Calculated properties

the gas-phase dissociative ionization e⁻ + W(CO)5(thf) → W(CO)4(thf) + CO⁺ + 2 e⁻, thf: tetrahydrofuran; B2GP-PLYP-D3(BJ)//ωB97X-D3(BJ) (remark: not checked against measurements); thermochemical threshold at 0 K: 15.73 eV
gas-phase dissociative electron attachment e⁻ + B(NH2)(NHtBu)2 → B(NH2)(NHtBu) + NHtBu⁻; PBE0-D3(BJ)//ωB97X-D3(BJ) (remark: not checked against measurements); thermochemical threshold at 0 K: 4.14 eV